Formula  Symmetry  Case  Functional  Remark  Result
CaCs2H4  I4/mmm, No. 139  neutral hydrogen monovacancy (VH) (1-fold site), supercell of 35 atoms  HSE  -  calculated width of the largest electronic gap close to E_F 2.827 eV; calculated ε(lowest unoccupied) − ε(highest occupied) 1.053 eV; total spin moment m_s of the cell 1 Bohr magnetons; maximum local spin moment 0.030 Bohr magnetons
IrSr4O6  R-3c, No. 167  tellurium-for-iridium substitution (TeIr), substituted fraction x = 1/4  HSE  -  calculated width of the largest electronic gap close to E_F 1.871 eV; calculated ε(lowest unoccupied) − ε(highest occupied) 0.727 eV; total spin moment m_s of the cell 1 Bohr magnetons; maximum local spin moment 0.682 Bohr magnetons
TaFeRa2O6  Fm-3m, No. 225  neutral iron monovacancy (VFe), supercell of 40 atoms  r2SCAN+rVV10  not the ground state; doubtful: the moment doesn't fit the electron count, so bands are partly filled on this k-mesh  calculated width of the largest electronic gap close to E_F 0.787 eV; calculated ε(lowest unoccupied) − ε(highest occupied) 0.000 eV
CsVS2O8  P-3  -  MGGAC  -  calculated width of the largest electronic gap close to E_F 1.728 eV; calculated ε(lowest unoccupied) − ε(highest occupied) 1.256 eV